Computed values

r2SCAN meta-GGA run on Mn4SrBaAs4 [P4/mmm] finished: magnetic moment per atom = 0.00 μB per atom